Calculations on a single vacancy adjacent to a single vacancy in diamond (carbon) (charge -1, spin 1/2, about Cs symmetry, nucleus: C with 3 C at 1.50 to 1.51 Å, 3.05 Å from the atom with the most spin) with HSE06 hybrid DFT (remark: may be spin-contaminated) yield an isotropic HFCC for ¹³C of 152 MHz, a dipolar part of the ¹³C hyperfine interaction, (A∥ − A_iso)/2 of 42.5 MHz, a spin density integrated over the atom's Voronoi cell of 0.423 electrons, a Ns↑ − Ns↓ in the atom's PAW sphere of 0.029 electrons and a local p-channel spin population (PAW-sphere projection) of 0.241 electrons.
Calculations on a 6-atom Mo cluster on bare Si(100), with buckled dimers (p(2×2)) (lowest form found, unreacted with the surface) with HSE06+D3(BJ)//r²SCAN+rVV10 (remark: the same calculation in r2SCAN+rVV10 missed its lab check; may include a change of the surface itself; an atom lies within the surface; rests on an intact structure that is metastable against reacting with the surface; the heaped form may be barely stable, or a saddle) yield an energy released per atom on forming the adsorbed cluster from free gas-phase atoms (positive if exothermic) of 4.63 eV and an E_frag (4 + 2 atoms, fragments adsorbed) of 0.33 eV.
With r²SCAN-D4//ωB97X-D3(BJ), we obtain for gaseous Fe(cod) (name: (1,5-cyclooctadiene)iron) (remark: not checked against measurements; a ground state's spin is unsure; more diffuse functions might bind the anion more) an EA_adiab of 0.23 eV and an anion VDE of 0.33 eV.
With ωB97M-V with measured sublimation enthalpies, we obtain for the reaction NiCp2(g) + 10 NH3(g) → Ni(s) + 10 HCN(g) + 15 H2(g) (remark: this method missed its lab check) a ΔH_298K for the reaction of 16.24 eV.
Calculations on [Bi(H2PO4)2(H2O)4]+ in water (distorted pentagonal pyramidal, singlet, ligand bound by 2 phosphoryl O, protonated at phosphoryl O ×4; ligand, in any protonation state: phosphate) with ωB97M-V/SMD//B3LYP-D4 with no outer waters yield an E_HOMO of -10.933 eV, an E_LUMO (possibly a diffuse state) of 0.332 eV, a continuum-model energy of solvation of -444.1 kJ/mol and a μ (center-of-mass origin) of 20.40 D.
Calculations on a niobium-on-hafnium substitution adjacent to a tin-on-hafnium substitution in monoclinic hafnium(IV) oxide in P2_1/c (charge 0, spin 1/2, about C1 symmetry, nucleus: O with 3 Hf at 2.14 to 2.25 Å and 1 Sn at 2.21 Å, 4.0 Å from the atom with the most spin) with PBEsol on HSE06 geometries yield an isotropic hyperfine parameter a for ¹⁷O of -10.9 MHz, an anisotropic ¹⁷O hyperfine coupling constant b (A∥ = a + 2b) of -1.22 MHz, an oxygen-17 quadrupole coupling constant (QCC) of -1.96 MHz and a spin density integrated over the atom's Voronoi cell of 0.011 electrons.
With r2SCAN meta-GGA, we obtain for an In atom (neighbours O at 2.04, 2.15, 2.18 and 2.18 Å; H at 1.80 Å; nearest metal Zn at 2.85 Å; 1.8 Å from the defect) at interstitial H (charge -1; as H on metal; nearest metals In at 1.8 Å, Ga at 2.2 Å, Ga at 2.5 Å, Ga at 2.7 Å and In at 2.8 Å) in amorphous indium gallium zinc oxide with an atomic ratio of In:Ga:Zn = 1:4:1 (remark: such values missed their lab check, which had only other elements; a learned potential made the glass; usually not the lowest form at this charge; includes a lasting rearrangement of the glass) an indium-115 quadrupolar coupling C_Q of -95 MHz and an electric field gradient asymmetry parameter of 0.35.
Calculations on Li on Ga's site next to Si on Ga's site in β-Ga2O3 in C2/m (charge +1, spin 1, on the Ga site with 4 O at a mean 1.84 Å and the Ga site with 4 O at a mean 1.84 Å, about C1 symmetry, nucleus: Si with 4 O at 1.61 to 1.67 Å, part of the defect, 3.52 Å from the atom with the most spin) with DD-PBE0 on HSE06 geometries yield a spin density integrated over the atom's Voronoi cell of 0.000 electrons.
With r²SCAN+rVV10, we obtain for Ba,Ta-codoped polar orthorhombic HfO2 (Pca2₁) with 3.12% Ba and 6.25% Ta on the cation sites (0 GPa, one Hf29Ta2BaO64 quasirandom supercell, spatially uniform +P to −P switching, cross-plane oxygen motion through Pbcm) (remark: this method missed its lab check; real films switch at far lower fields) an intrinsic coercive field for forward switching, from the steepest slope of the energy path of 17.4 MV/cm and a backward-switching intrinsic Ec, from the steepest gradient of the energy–polarization path of 18.2 MV/cm.
With r2SCAN meta-GGA, we obtain for a Ga atom (bonded to 4 O; 3.89 Å from the defect) at an O vacancy (charge +2; the missing O was bonded to 1 In and 2 Zn; nearest metals Zn at 2.0 Å, In at 2.2 Å, Zn at 2.4 Å, Ga at 2.7 Å and Ga at 2.7 Å) in amorphous form of InGaZnO4 (remark: not checked against measurements; a learned potential made the glass; without the cell's charged background, about 0.2 eV higher per unit of positive charge; with the core hole its sign may differ) a Ga 1s BE shift (initial state only) vs. mean Ga BE of the defect-free film of 0.24 eV and a ΔEB(Ga 1s, initial state) with respect to the same site in the defect-free cell of -0.14 eV.
With optB88-vdW//rev-vdW-DF2, we obtain for the reaction Ru(dmpd)2* → Ru(dmpd)* + dmpd* on Ru(10-15) precovered with 5.9 O per nm² (1.69 nm² cell, dmpd: 2,4-dimethylpentadienyl) (remark: the same calculation in rev-vdW-DF2 missed its lab check on clean surfaces' barriers; the layer rearranges into a higher form than its reference, and a lower one may exist; the search may have missed a lower arrangement of the layer; only an estimate, as no saddle converged; DFT didn't follow the whole path) a transition-state energy relative to the adsorbed reactant of 0.39 eV and an ETS relative to the gas-phase reactant of -2.33 eV.
Calculations on an intermediate of the gas-phase reaction Hf(CH3O)3Cp + Si(OH)3(Si(OH)3) → Hf(Si(OH)3)(CH3O)2Cp + Si(OH)3(OCH3) (singlet, whose only reacting bonds are the old Hf-O and the new Si-O; second reactant: a molecular model of an oxygen vacancy, which is an Si-Si bond; surface modeled: silica) with ωB97M-V//ωB97X-D3(BJ) (remark: not checked against measurements) yield a H − H(separated reactants) at 298 K of -49.4 kJ/mol.